{"compound": "gaseous FeF(CO)4", "system": "name: tetracarbonylfluoroiron", "method": "ωB97M-V//ωB97X-D3(BJ)", "remark": "not checked against measurements; far from the other functionals; a ground state's spin is unsure", "adiabatic ionisation potential (AIP) [eV]": 7.43}
{"compound": "gaseous TiCl3", "system": "name: titanium trichloride", "method": "CCSD(T)//ωB97X-D3(BJ)", "remark": "not checked against measurements; a large triples correction", "adiabatic ionisation potential (AIP) [eV]": 8.86}
{"compound": "gaseous SiClI3", "system": "name: chlorotriiodosilane", "method": "r2SCAN-D4//ωB97X-D3(BJ)", "remark": "not checked against measurements", "adiabatic ionization energy (rearranged cation) [eV]": 9.09, "vertical electron affinity EA_v [eV]": 0.76, "EA_ad [eV]": 1.84, "first VDE of the corresponding monoanion [eV]": 2.77}
{"compound": "gaseous SbCl2(OEt)", "system": "name: dichloro(ethoxo)antimony", "method": "B2GP-PLYP-D3(BJ)//ωB97X-D3(BJ)", "remark": "not checked against measurements; the ion is at best metastable", "adiabatic ionisation potential (AIP) [eV]": 9.79}
{"compound": "gaseous SbH(NMe2)", "system": "name: (dimethylamido)hydridoantimony", "method": "ωB97M-V//ωB97X-D3(BJ)", "remark": "not checked against measurements", "adiabatic ionisation potential (AIP) [eV]": 6.80}
{"compound": "gaseous SiMeF(NHSiMe3)", "system": "name: fluoro(methyl)(trimethylsilylamido)silicon", "method": "ωB97M-V//ωB97X-D3(BJ)", "remark": "not checked against measurements", "adiabatic ionisation potential (AIP) [eV]": 5.86}
{"compound": "gaseous AlCl(NMe2)2", "system": "name: chlorobis(dimethylamido)aluminium", "method": "r2SCAN-D4//ωB97X-D3(BJ)", "remark": "not checked against measurements", "adiabatic ionisation potential (AIP) [eV]": 7.57, "EA_ad [eV]": 0.40, "first VDE of the corresponding monoanion [eV]": 1.55}
{"compound": "gaseous SnMe(tBu)", "system": "name: (tert-butyl)(methyl)tin", "method": "ωB97M-V//ωB97X-D3(BJ)", "remark": "not checked against measurements", "adiabatic ionisation potential (AIP) [eV]": 7.14}
{"compound": "gaseous ZrBr2", "system": "name: zirconium dibromide", "method": "PBE0-D3(BJ)//ωB97X-D3(BJ)", "remark": "not checked against measurements", "adiabatic ionisation potential (AIP) [eV]": 7.12, "vertical electron affinity EA_v [eV]": 1.28}
{"compound": "gaseous GeHCl", "system": "name: chlorogermylene", "method": "ωB97M-V//ωB97X-D3(BJ)", "remark": "not checked against measurements", "adiabatic ionisation potential (AIP) [eV]": 9.36, "vertical electron affinity EA_v [eV]": 1.06, "EA_ad [eV]": 1.25, "first VDE of the corresponding monoanion [eV]": 1.37}
{"compound": "gaseous AlH2(NEt2)", "system": "name: (diethylamido)dihydridoaluminium", "method": "PBE0-D3(BJ)//ωB97X-D3(BJ)", "remark": "not checked against measurements", "adiabatic ionisation potential (AIP) [eV]": 7.78}
{"compound": "gaseous Te(SH)", "system": "name: (sulfanyl)tellurium", "method": "PBE0-D3(BJ)//ωB97X-D3(BJ)", "remark": "not checked against measurements; a ground state's spin is unsure", "adiabatic ionisation potential (AIP) [eV]": 8.50}